HSE06 ΔSCF on r2SCAN+rVV10 geometries run on α-cristobalite SiO2(101) surface with 2.4 OSi(CH3)3 and 2.4 OH groups per nm², O atom (in a molecule with no bond to the surface; bonded to C and Si; one of 4 alike) of intact adsorbed Si(OEt)4, 0.61 nm⁻² coverage (remark: not checked against measurements; one of several forms of this termination) finished: core-level O 1s binding-energy shift (relative to O bonded to C and Si in gaseous Si(OEt)4) = -0.33 eV
r2SCAN meta-GGA run on gallium mononitride (GaN), magnesium–lithium defect pair (Mg(Ga)–Li(Ga)), charge -1, C1 but nearly Cs symmetry, local vibrational mode: the 3rd highest of 5, mostly of atoms other than the defect's Li, in a phonon gap (remark: its lab check passed, but had no case like this; a nearby empty level may soften the modes too much) finished: isotope shift of the harmonic wavenumber (⁶Li in place of ⁷Li at the defect's Li) = 2.5 cm-1, isotope shift of the harmonic wavenumber (¹⁵N in place of ¹⁴N at an N 2.17 Å from the defect's Li) = -6.7 cm-1
HSE06 on r2SCAN geometries run on amorphous indium gallium zinc oxide with an atomic ratio of In:Ga:Zn = 2:1:2, O atom (bonded to 3 In and 1 Zn; 3.78 Å from the defect) at an O vacancy with one H 2.2 Å away (charge -1; as H on metal; the missing O was bonded to 1 In and 3 Zn; the metals nearest to the vacant site are Zn at 1.5 Å, In at 1.9 Å, Zn at 2.4 Å, Zn at 2.5 Å and Zn at 3.7 Å) (remark: such values missed their lab check; a learned potential made the glass; metals trap two of the electrons, and in HSE06 such forms are almost never as stable as charge +1) finished: quadrupole coupling C_Q of ¹⁷O = -3.10 MHz
harmonic transition-state theory on optB88-vdW//rev-vdW-DF2 run on reaction CH3* → CH2* + H* on Si-terminated NiSi2(111) precovered with 5.2 CH3 per nm², simulation cell of 1.15 nm² in the surface plane (remark: the same calculation in rev-vdW-DF2 missed its lab check on clean surfaces' barriers) finished: log10 of the forward rate constant in s⁻¹ (200 °C) = -4.4, log10 of the forward rate constant in s⁻¹ (300 °C) = -1.4, log10 of the forward rate constant in s⁻¹ (400 °C) = 0.6, log10 of the backward rate constant in s⁻¹ (300 °C, per site at unit coverages) = 5.7
optB88-vdW//rev-vdW-DF2 run on the reaction Hf(NH)F3* → Hf(HF)NF2* on Hf/N-terminated HfN(100) (remark: the same calculation in rev-vdW-DF2 missed its lab check; probably too high; no saddle, and the path may rise further) finished: energy of the proposed path's top above the adsorbed reactant = 3.06 eV
r2SCAN + T-matrix and Boltzmann transport run on rutile SnO2 (P42/mnm), Be on Sn's site, charge -2, Be relaxed off the site, no free-carrier scattering, 1e20 defects/cm³, averaged over directions (remark: this method missed its lab check on dopants that give free carriers) finished: lattice thermal conductivity at 300 K (with only the defect's mass change) = 39.8 W/(m K)
LAK with a full core hole on r2SCAN geometries run on amorphous indium gallium zinc oxide with an atomic ratio of In:Ga:Zn = 1:4:1, O atom (neighbours Ga at 1.84 Å (which has 4 O), Ga at 1.86 Å (4 O), Ga at 2.05 Å (5 O), In at 2.50 Å (7 O)), pristine structure from quench run 5, 1 eV line broadening, absolute energy scale set by the measured peak of ZnO (remark: not checked against measurements; a learned potential made the glass) finished: peak cross-section of the O K-edge absorption (1st of 2 peaks) = 1.72 Mb, peak cross-section of the O K-edge absorption (2nd of 2 peaks) = 0.62 Mb
LAK on r2SCAN geometries run on amorphous In-Ga-Zn oxide (In:Ga:Zn = 3:2:1), O atom (bonded to 1 In, 1 Ga and 2 Zn; to 1 Ga and 3 Zn without the defect; 2.42 Å from the defect) at an O vacancy with one H 3.5 Å away (charge -1; as H on metal; the missing O was bonded to 1 Ga and 3 Zn; the metals nearest to the vacant site are Zn at 1.5 Å, Ga at 1.7 Å, Zn at 2.0 Å, In at 3.3 Å and Ga at 3.5 Å) (remark: such values missed their lab check; a learned potential made the glass; metals trap two of the electrons, and in HSE06 such forms are almost never as stable as charge +1) finished: quadrupole coupling C_Q of ¹⁷O = 2.27 MHz
LAK on r2SCAN geometries run on a-In-Ga-O (cation ratio In:Ga = 1:2), In atom (bonded to 6 O; 3.27 Å from the defect) at interstitial H (charge +1; as a hydroxyl; nearest metals Ga at 2.3 Å, Ga at 2.4 Å, In at 2.5 Å, Ga at 3.0 Å and In at 3.0 Å) (remark: such values missed their lab check, which had only other elements; a learned potential made the glass) finished: quadrupole coupling C_Q of ¹¹⁵In = -121 MHz
PBEsol on r2SCAN geometries run on Cl-for-OH exchanged (5.4 nm⁻²) reconstructed amorphous Al2O3 with OH, recoil ejection of AlCl from the surface, kick along the outward normal to the group fragment of 1 Al and 1 Cl as a whole with ligands that it shared with its neighbours, which has 3 Al-O and 1 Cl-Al bonds to the surface and whose Al lies 3.80 Å below the highest atom, 1.11 nm² cell at 0 K (remark: not checked against measurements; a learned potential made the glass) finished: frozen-atom removal energy (to take neutral fragment of 1 Al and 1 Cl far away with every atom frozen) = 11.69 eV
B3LYP-D4/C-PCM run on aqueous-phase scission of the germanium–silicon bond in GeH2(SiH3)-SiH3 (a molecular model for SiGe) by the F⁻ ion, direct mechanism with no adduct intermediate, 4 additional explicit waters, etchant concentration 1 mol/L (remark: this method missed its lab check; ωB97M-V's barriers for Ge and SiGe are far above those from measured etch rates) finished: Gibbs energy rise at 25 °C (between the two points that set ωB97M-V's barrier) = 175.4 kJ/mol
LAK on r2SCAN geometries run on amorphous In-Ga-Zn oxide (In:Ga:Zn = 10:1:1), In atom (bonded to 6 O; 3.86 Å from the defect) at an O vacancy (charge +2; the missing O was bonded to 4 In; nearest metals In at 2.1 Å, In at 2.2 Å, In at 2.5 Å, In at 2.7 Å and In at 3.0 Å) (remark: such values missed their lab check, which had only other elements; a learned potential made the glass; includes a lasting rearrangement of the glass) finished: quadrupole coupling C_Q of ¹¹⁵In = -175 MHz
r2SCAN+rVV10 run on monoclinic HfO2(-111) with a hydroxylated surface: terminal OH 2.3 nm⁻², bridging OH 2.3 nm⁻², H2O 2.3 nm⁻², reaction O-H* + Ti(OiPr)4 → O-Ti(OiPr)3* + iPrOH (first ligand exchange), 1.31 nm² slab cell finished: zero-point correction to the activation barrier (from the adsorbed state) = -0.10 eV, zero-point correction to the transition-state energy (relative to the separated reactants) = -0.09 eV, zero-point correction to the adsorption energy before reaction = 0.01 eV, zero-point correction to the reaction energy (from the separated reactants to the separated products) = 0.00 eV
r2SCAN+rVV10 run on adsorbate-free Mo(110), band of the antisymmetric W-Cl stretch of Cl bonded to Mo and W (one mode per cell) at the reacting site before the step WCl4* → WCl3* + Cl* (earlier: WCl5 dissociates at its bond to Cl), lateral cell size 1.1 nm² (remark: not checked against measurements) finished: infrared intensity (per cell, field normal to the surface) = 0.0 km/mol
HSE06 ΔSCF on r2SCAN geometries run on indium monophosphide (InP), vacancy–magnesium defect pair (V(P)–Mg(In)), charge 0, atom: P with 1 Mg at 2.45 Å and 3 In at 2.54 to 2.55 Å, 2.5 Å from the defect (remark: such values missed their lab check, which had only other elements; one k-point can split like atoms by about 0.3 eV) finished: core-level P 2p binding-energy shift (relative to the perfect crystal) = -0.36 eV
r2SCAN+rVV10 run on Pd(111) + 3.8 Br nm⁻² (terrace), etch step *PdBr + *Br → PdBr2(g) (the Pd is an adatom, and takes Br from the terrace), lateral cell area of 1.05 nm² (remark: not checked against measurements; r2SCAN+rVV10's magnetism here may be an artefact; the saddle may be that of another motion) finished: activation barrier = 0.04 eV, reverse barrier (from the adsorbed products) = 0.44 eV